First-principles data

formula; space group; case; method; remark; result
third transition state in the aqueous cleavage of the Si-O bond of SiF3-OSi(CH3)3 (a cluster model of a silylated oxide or low-k film) by HF2⁻; -; "3 further explicit waters, etchant at 1 mol/L, associative path; at this point: Si-O breaks"; B3LYP-D4/C-PCM; -; "length of the Si–O bond to the leaving group 3.137 Å; absolute value of the imaginary frequency 46 1/cm"
interstitial C at the coincidence interface of NiAl(110) with two sheets of graphene; -; 1 solute atom/1.04 nm², supercell matching 9:20 surface cells, rotation θ = 30°, ε(graphene) = 0.8%, -1.2%; rev-vdW-DF2; "not checked against measurements; an idealized interface, with no sites tried inside the graphene"; interstitial segregation energy from bulk NiAl at the lowest-energy segregation site (negative if exothermic) -1.83 eV
BeCu; Pm-3m; cell and coordinates from the r²SCAN meta-GGA; LAK; -; ρ₀ × λ, isotropic constant electron mean free path 6.35 ×10⁻¹⁶ Ω m²
bare amorphous InGaZnO4; -; "C atom (bonded to O and Co; C-O 1.14 Å, C-Co 1.76 Å; one of 5 alike) of intact adsorbed dicobalt hexacarbonyl tert-butylacetylene, coverage 0.86 per nm²"; HSE06 ΔSCF on r2SCAN+rVV10 geometries; "not checked against measurements; one small patch, and a learned potential made the glass; less sure, as electrons probably drifted into a level that the hole pulls down"; core-level C 1s binding-energy shift (relative to C bonded to O and Co in gaseous CCTBA) -0.02 eV
lanthanum-doped tetragonal HfO2 (space group P42/nmc) with La on 6.25% of its cation sites and compensating vacancies on 1.56% of its O sites; -; film constrained in plane to the (111) net of the polar phase, biaxially strained by -1%, own lowest-energy orientation, alloy modeled by one Hf30La2O63 SQS; DFT (r2SCAN); "not checked against measurements; the tetragonal cell is distorted, and is tetragonal only on average"; "shortest lattice parameter of the pseudocubic cell 5.115 Å; median of the three pseudocubic lattice parameters 5.125 Å; largest pseudocubic lattice parameter 5.164 Å"
Ge(100)-(2×1), with one H on each dimer atom; -; reaction SiH4 → SiH3* + H*, 1.28 nm² cell, gas at 10 Pa; transition-state theory on optB88-vdW//r2SCAN+rVV10; "r2SCAN+rVV10 missed its lab check on sticking probabilities; with estimated vibrations"; common logarithm of the forward reaction rate coefficient (per second, from the adsorbed state) at 250 °C -3.0
gas-phase reaction AlH2(dmap) → AlH(CH3N(CH2)CH2CH(CH3)O) + H2; -; dmap: 1-dimethylamino-2-propoxide; transition-state theory on PBE0-D3(BJ) with Lindemann falloff; the same calculation in ωB97M-V missed its lab check on main-group rates; log10 of the first-order rate constant in s⁻¹ at 300 °C under 100 Pa of N2 -6.6
diamond cubic Si; -; Mg_Si, total magnetic moment 2 μB for q = 0 and 1 μB for q = -1; DD-r2SCAN; the spin is unsure; "transition level ε(0/-1) measured from the VBM 0.45 eV; transition level ε(0/-1) measured down from the CBM 0.69 eV"